Calculated properties

cobalt disilicide (CoSi$_2$) [Fm-3m], (111) cleavage through a layer of substitutional Fe on Co sites, fluorite-type structure, 2.05 Fe per nm² or 1 per 4 primitive cells of the plane, neutral cell, cut between atomic planes 1.53 Å apart, with Si outermost on both sides; RPBE on rescaled r²SCAN geometries (remark: not checked against measurements; may be of another magnetic state); W$_{sep}$(with Fe) − W$_{sep}$(pure) per Fe atom for rigid cleavage: -0.06 eV; ideal cleavage strength (rigid separation, estimated at the opening where the r2SCAN stress peaks): 25.1 GPa; relative shift of the maximum traction from the pure-crystal value, estimated at the opening of maximum traction in r2SCAN: -0.4 %
aqueous H$_2$O$_2$ with HCl oxidizing the Ge-Ge bond of the germanium model cluster GeH(GeH$_3$)$_2$-GeH$_3$, 3 further explicit waters, etchant at 1 mol/L, its parts already together, one-step oxidation; ωB97M-V/C-PCM//B3LYP-D4 (remark: this method missed its lab check; the change with temperature is unreliable; probably too high, as this functional overestimates saddles with a long O-O bond; ωB97M-V's barriers for Ge and SiGe are far above those from measured etch rates); log₁₀(k$_{TST}$/s⁻¹) per bond (80 °C, [preassociated etchant] = 1 M): -11.8